DFT results

RPBE + dilute-defect thermodynamics predicts that an Al vacancy (V_Al) in CuAl (space group No. 12) (β = 125° cell setting, Wyckoff site with 4 equivalent positions per conventional cell, site symmetry m, lowest among such forms found) (remark: the same calculation in r2SCAN missed its lab check on diffusion in compounds) has an E_f^eff (300 °C, stoichiometric) of 1.19 eV, an E_f^eff (300 °C, 0.2 at.% excess Al) of 1.44 eV and an E_f^eff (300 °C, 0.2 at.% excess Cu) of 1.01 eV.